Calculated properties

Cs2RbMg3F9 [R-3m]
functional: r²SCAN+rVV10
enthalpy of formation: -3.55 eV per atom